First-principles data

the reaction CH3CH2I* → CH2CH2I* + H* on Ru(0001) was studied in r2SCAN+rVV10//rev-vdW-DF2 (remark: the same calculation in rev-vdW-DF2 missed its lab check; the saddle is mainly another motion than the bond's breaking; a reactant or product has no intact minimum; further bonds break past the saddle), where its activation energy (E_a) relative to the adsorbed reactant state equals 0.13 eV and its E_a,app (from the gas-phase reactant) equals -1.51 eV. the reaction Rh(cod)(Cp)* → Rh(cod)* + (Cp)* on Rh(111) precovered with 5.1 O per nm² (1.57 nm² cell, cod: 1,5-cyclooctadiene) was studied in r2SCAN+rVV10//rev-vdW-DF2 (remark: the same calculation in rev-vdW-DF2 missed its lab check on clean surfaces' barriers; the saddle is mainly another motion than the bond's breaking; the slab's lower magnetic state isn't used), where its activation energy (E_a) relative to the adsorbed reactant state equals 0.52 eV. AlH2* dissociation to AlH* + H* on the RhAl(110) surface exposing both Al and Rh was studied in r2SCAN+rVV10//rev-vdW-DF2 (remark: the same calculation in rev-vdW-DF2 missed its lab check), where its activation energy (E_a) relative to the adsorbed reactant state equals 0.05 eV. Within rev-vdW-DF2, Al(N(CH3)2)2F → Al(N(CH3)2)F + N(CH3)2 (all species adsorbed, CoAl(110), Al/Co termination) (remark: this method missed its lab check; the barrier may be far too high, as the path may not begin at the reactant's lowest pose) is found to have an activation energy (E_a) relative to the adsorbed reactant state of 0.53 eV and an E_a,app (from the gas-phase reactant) of -2.06 eV. CN* dissociation to C* and N* on CoSi2(111) terminated by Si was studied in RPBE//rev-vdW-DF2 (remark: a much lower path may exist), where its activation energy (E_a) relative to the adsorbed reactant state equals 2.37 eV. splitting of chemisorbed CH2CC into adsorbed CHCC and a hydrogen adatom on Si-terminated NiSi2(111) was studied in r2SCAN+rVV10//rev-vdW-DF2 (remark: the same calculation in rev-vdW-DF2 missed its lab check), where its activation energy (E_a) relative to the adsorbed reactant state equals 1.71 eV. Within r2SCAN+rVV10//rev-vdW-DF2, CH3C(C)CH(a) → CH3CC(a) + CH(a) at the Si-terminated Mo5Si3(110) surface (remark: the same calculation in rev-vdW-DF2 missed its lab check) is found to have an activation energy (E_a) relative to the adsorbed reactant state of 0.80 eV. Within RPBE//rev-vdW-DF2, the dissociation of Al(CH3CH(CH2)CH3)3Br* into Al(CH3CH(CH2)CH3)2Br* and CH3CH(CH2)CH3* on Al/Sc-terminated Al3Sc(111) is found to have an activation energy (E_a) relative to the adsorbed reactant state of 0.39 eV. the reaction MoHCp2* → MoH(Cp)* + (Cp)* on Mo(110) was studied in RPBE//rev-vdW-DF2 (remark: the saddle has no imaginary mode on a rigid slab), where its activation energy (E_a) relative to the adsorbed reactant state equals 0.16 eV. the reaction Ti(CH3)2(Cp)* → Ti(CH3)(Cp)* + CH3* on Si-terminated C49-TiSi2(021) (axes a < c < b) was studied in RPBE//rev-vdW-DF2, where its activation energy (E_a) relative to the adsorbed reactant state equals 0.50 eV. Within RPBE//rev-vdW-DF2, CCHCH2CCCHCHC(ads) → CHCHCCCH2CHC(ads) + C(ads) on Ir(111) is found to have an activation energy (E_a) relative to the adsorbed reactant state of 1.80 eV. Within rev-vdW-DF2, the reaction Al(CH3CH(CH2)CH3)F* → AlF* + CH3CH(CH2)CH3* on Al-terminated γ-TiAl(110) (remark: this method missed its lab check; the top lies below the separated reactants or products) is found to have an activation energy (E_a) relative to the adsorbed reactant state of 0.52 eV. Within r2SCAN+rVV10//rev-vdW-DF2, *CH2CC → *CHCC + *H over Cu(111) (remark: the same calculation in rev-vdW-DF2 missed its lab check) is found to have an activation energy (E_a) relative to the adsorbed reactant state of 1.43 eV. the reaction N2H4* → 2 NH2* on N-terminated ε-TaN(10-11) was studied in rev-vdW-DF2 (remark: this method missed its lab check), where its activation energy (E_a) relative to the adsorbed reactant state equals 0.27 eV and its E_a,app (from the gas-phase reactant) equals -1.76 eV. the surface reaction Al(CH3CH(CH2)CH3)2Cl(ads) → Al(CH3CH(CH2)CH3)2(ads) + Cl(ads) on Al3Ti(110) with Al termination was studied in rev-vdW-DF2 (remark: this method missed its lab check), where its activation energy (E_a) relative to the adsorbed reactant state equals 0.35 eV and its E_a,app (from the gas-phase reactant) equals -1.12 eV. Within rev-vdW-DF2, splitting of chemisorbed AlH(CH3)2F into adsorbed Al(CH3)2F and a hydrogen adatom on Al-terminated RuAl(100) (remark: this method missed its lab check; only an estimate, as no saddle converged) is found to have an activation energy (E_a) relative to the adsorbed reactant state of 0.72 eV. MoO(NH)Cl* rearrangement to MoO(HCl)N* over Mo/N-terminated β-Mo2N(001) was studied in rev-vdW-DF2 (remark: this method missed its lab check), where its activation energy (E_a) relative to the adsorbed reactant state equals 2.50 eV. the reaction CH3CH2CH2CH2* → CH3CH2CH2CH* + H* on Al/Ni-terminated NiAl(110) was studied in r2SCAN+rVV10//rev-vdW-DF2 (remark: the same calculation in rev-vdW-DF2 missed its lab check), where its activation energy (E_a) relative to the adsorbed reactant state equals 0.70 eV. *CH3N → *CH2N + *H over Co(0001) was studied in optB88-vdW//rev-vdW-DF2 (remark: the same calculation in rev-vdW-DF2 missed its lab check), where its activation energy (E_a) relative to the adsorbed reactant state equals 0.80 eV. SiCl2I2* → SiCl2I* + I* on Si-terminated TiSi(210) (b < c < a) was studied in r2SCAN+rVV10//rev-vdW-DF2 (remark: the same calculation in rev-vdW-DF2 missed its lab check; an adsorbate has partly split; the barrier may be too low, as DFT didn't follow the whole path; it probably has a faster way to split), where its activation energy (E_a) relative to the adsorbed reactant state equals 0.04 eV. bond cleavage in COOH* yielding CO* and OH* on a hexagonal MoSi2(10-11) surface terminated by Si atoms was studied in rev-vdW-DF2 (remark: this method missed its lab check; the surface itself rearranges), where its activation energy (E_a) relative to the adsorbed reactant state equals 0.90 eV. the surface reaction SiHI* → SiH* + I* on the Ni-terminated δ-Ni2Si(100) surface (axes b < a < c) was studied in optB88-vdW//rev-vdW-DF2 (remark: the same calculation in rev-vdW-DF2 missed its lab check), where its activation energy (E_a) relative to the adsorbed reactant state equals 0.36 eV. the reaction Pt(MeCp)(CH2)(CH3)2* → Pt(MeCp)(CH3)2* + CH2* on Si-terminated PtSi(011) (axes b < a < c) was studied in RPBE//rev-vdW-DF2 (remark: the barrier may be far too high, as the path may not begin at the reactant's lowest pose), where its activation energy (E_a) relative to the adsorbed reactant state equals 0.99 eV. Within RPBE//rev-vdW-DF2, the reaction SiClN(CH3)2* → N(CH3)2* + SiCl* on Si-terminated NbSi2(10-12) is found to have an activation energy (E_a) relative to the adsorbed reactant state of 0.34 eV.